| Formula | Space group | Functional | net spin moment [μ_B/atom] |
|---|---|---|---|
| ordered Hg0.5Zn0.5S | I-42d, #122 | DFT (r2SCAN) | 0.00 |
| ordered BeSe0.5S0.5 | P-4m2, #115 | r2SCANh | 0.00 |
| Cr3Ni12Zn intermetallic | P4/mmm, #123 | DFT (r2SCAN) | 0.31 |
| ScIr2Sn2 intermetallic | Pmmn, #59 | r2SCAN+rVV10 | 0.00 |